When a C atom (bonded to 3 H and C; one of 9 alike) of intact adsorbed Al(tBu)3 on α-cristobalite SiO2(101) with 4.9 Q³ silanols/nm² (adsorbed at a surface density of 0.61 × 10¹⁴ per cm²) is calculated with HSE06 ΔSCF on r²SCAN+rVV10 geometries (remark: its lab check passed, but had no case like this), the C 1s core ionization energy (relative to the vacuum level of the surface with no adsorbate, calibrated using one experimental peak) is 289.27 eV. We ran DD-PBE0 on HSE06 geometries on Ga on Mg's site next to interstitial H in MgO (Fm-3m) (charge -1, spin 1/2, about C3v symmetry, nucleus: Mg with 6 O at 2.01 to 2.12 Å, 4.29 Å from the atom with the most spin, mean of 3 alike) (remark: this charge is never the stable one; the isotropic part lacks core polarization) and found that its A_iso(²⁵Mg) is -6.73 MHz and its ²⁵Mg axial hyperfine parameter b (A∥ = a + 2b) is -0.41 MHz. When an added Zn atom in a-Zr2Al2O7 (q = 0, ensemble mean over amorphous models, lowest-energy site in each) is calculated with r2SCAN meta-GGA (remark: this method missed its lab check; a learned potential made the glass; charge or spin leaves the guest in some cells), the nearest-neighbor distance of Zn is 1.95 Å. We ran r2SCAN meta-GGA on an O atom (of a hydroxyl; neighbours Ga at 1.87 Å (which has 4 O), Zn at 2.01 Å (4 O), Zn at 2.19 Å (5 O); H at 1.027 Å; 1.03 Å from the defect) at interstitial H (charge -1; as a hydroxyl; nearest metals Ga at 2.4 Å, Zn at 2.5 Å, Zn at 2.5 Å, Ga at 2.6 Å and Ga at 2.7 Å) in amorphous Ga-Zn oxide (Ga:Zn = 5:1) (remark: not checked against measurements; a learned potential made the glass; metals trap two of the electrons; includes a lasting rearrangement of the glass; without the cell's charged background, about 0.2 eV higher per unit of positive charge; with the core hole its sign may differ) and found that its ΔEB(O 1s, initial state) with respect to the pristine-film O average is 0.59 eV and its initial-state O 1s core-level binding energy shift relative to the same atom in the defect-free structure is 1.49 eV. We ran rev-vdW-DF2 on the O in-diffusion saddle point for the Si termination of NbSi2(10-12) (O areal density 1.0 nm⁻², path endpoints: lowest-energy sites on the surface and up to 2.15 Å below it) (remark: the saddle leads to a state with a displaced host atom) and found that its frozen-host vibration frequency of the oxygen atom for the softer of its two modes transverse to the path is 338 cm-1 and its vibrational wavenumber of O in the frozen host (upper of two modes normal to the path) is 672 cm-1. We ran r²SCAN ΔSCF on a C atom (bonded to 5 Ti at 2.01 to 2.13 Å; 2.1 Å from the defect's centre; 2.0 Å into the electrode from the electrode's outer plane) at a Ti vacancy (in the electrode's outer plane) in a stack of Ti3AlC–monoclinic HfO2–Ti3AlC junction with all three layers (001)-oriented (remark: atoms' shifts narrowly missed their lab check; one small model of the interface; atoms move off their sites; the stack's own moments are left out) and found that its C 1s BE (vs. EF, calibrated to one measured line) is 281.67 eV and its ΔEB(C 1s) relative to the electrode-interior average without the defect is -0.31 eV. We ran r²SCAN+rVV10 on sphalerite-type GaN with Mg and W occupying 25% and 8.33% of the cation sublattice, respectively (zero external stress, random alloy modelled by one Ga32Mg12W4N48 SQS) (remark: not checked against measurements) and found that its ΔE relative to wurtzite is -22.0 meV per formula unit. We ran r²SCAN+rVV10 on a substrate-free ZrO2 film 6 cation layers thick, cut parallel to the (001) plane of the antipolar Pbca crystal (orientation given for a 10.1 × 5.3 × 5.1 Å bulk cell, each surface carrying 2 adsorbed HF per 53 Å²) (remark: not checked against measurements) and found that its (d_1,2 − d_bulk)/d_bulk for cation planes numbered from the surface (mean over both sides of the slab) is -2.5 %, its (d_2,3 − d_bulk)/d_bulk for cation planes numbered from the surface (mean over both sides of the slab) is -0.2 % and its (d_3,4 − d_bulk)/d_bulk for cation planes numbered from the surface (mean over both sides of the slab) is -0.3 %.